Simulation summary

TaRh2Zn (space group I4/mmm) | GGA-PBEsol | volume: 14 Å³ per atom
orthorhombic red lead (space group No. 55), ε_[010] = +1.5%, uniaxial | DFT-LDA | energy relative to the unstrained cell: 1.118 meV/atom | uniaxial stress, positive in tension: 1.468 GPa
AlNbO4 (space group Cmmm) | HSE | calculated band gap: 3.1 eV
tetragonal potassium niobate, ε = +2% along [001], all other strain components zero | GGA-PBEsol | calculated smallest direct gap: 2.459 eV